Computed values

Ga-site vanadium in monoclinic Ga7InN8 [#8] (Wyckoff site 4b, x = 0.25, y = 0.25, z = 0.5, at equilibrium with the host's decomposition phases) was studied in r2SCAN with HSE06 band edges (remark: further charges may be stable), where its formation energy with Fermi level in mid gap equals 0.50 eV.
Vanadium-site Mn in monoclinic V3AlO9 [#15] (lattice site 4e (0, 0.49, 0.25), growth environment where the defect forms most readily) was studied in r2SCAN with HSE06 band edges (remark: further charges may be stable), where its formation energy with Fermi level in mid gap equals 1.88 eV.
Interstitial O in Nd(SO4)(OH) [P21/c] (in the growth that favours it most) was studied in r2SCAN with HSE06 band edges, where its formation energy with Fermi level in mid gap equals 2.66 eV.
Within r2SCAN+rVV10 with HSE06 band edges, Sb on Bi's site in BiF5 [I4/m] (in equilibrium with the phases into which the crystal would decompose) is found to have a formation energy with Fermi level in mid gap of 0.25 eV.